When the (31-1) surface of Th2Tc2C3 (C2/m) is calculated with r2SCAN meta-GGA, the work function is 2.95 eV.

When Na4LiF5 (Immm) is calculated with r2SCAN meta-GGA, the modulus of elasticity in shear is 36 GPa and the modulus of elasticity is 90 GPa.

When Zn5Te4S (P3m1) is calculated with r2SCAN+rVV10, the volume per atom is 26.3 Å³/atom.

When Cd4Se3S (Pmn2_1) is calculated with HSE06 hybrid DFT, the calculated Eg^dir is 1.72 eV and the bandgap calculated with spin–orbit coupling (SOC) is 1.61 eV.

We ran r2SCAN meta-GGA on La2IrO6 (P21/c) and found that its ΔHf is -2.48 eV/atom.

We ran r2SCAN+rVV10 on Rb2AgNbSe4 (Fddd) and found that its net magnetization is 0.00 Bohr magnetons per atom.

When LaRhPt3B (P6/mmm) is calculated with r2SCAN meta-GGA, the ρ_calc is 14.06 g/cm3, the decomposition energy (negative if stable) is 107 meV per atom, the cohesive energy is 6.18 eV/atom and the density of states at the Fermi level is 0.74 per eV per atom.

When a (211)-oriented Hf2Co surface (I4/mcm) is calculated with r2SCAN meta-GGA, the work function is 4.04 eV.

When spinel CoFe2O4 (Fd-3m) is calculated with r2SCAN+U, the volume per atom is 10.8 Å³/atom.

When Ba2ZnP2 (Ibam) is calculated with HSE06 hybrid DFT, the calculated Eg^dir is 1.39 eV and the bandgap calculated with spin–orbit coupling (SOC) is 1.21 eV.

When Ba3SbBO3 (P6_3/mmc) is calculated with diffusion Monte Carlo on cohesion (with LDA's fixed nodes, against r2SCAN), the diffusion Monte Carlo correction to the cohesive energy is -0.14 eV/atom.

We ran r2SCAN meta-GGA on a (311)-oriented Nb3GaSi surface (Cmmm) and found that its E_surf is 2.31 J/m^2.

When YHf3N4 (R-3m) is calculated with r2SCAN meta-GGA, the ρ_calc is 11.57 g/cm3, the cohesive energy is 7.22 eV/atom and the density of states at the Fermi level is 0.27 per eV per atom.

We ran HSE06 with spin-orbit coupling on Ag2CuSbS4 (I-42m) and found that its calculated Eg is 0.67 eV.

We ran AFQMC on cohesion (against r2SCAN) on BaSnTeO6 (P312) and found that its AFQMC correction to E_coh is -0.04 eV/atom.

We ran r2SCAN+rVV10 on TlBiP2S6 (P21) and found that its ΔHf is -0.44 eV/atom.